Computed values

Sc2IrPt (space group #65) by r2SCAN => N(E) within ~0.4 eV of E_F 0.476 states/eV per atom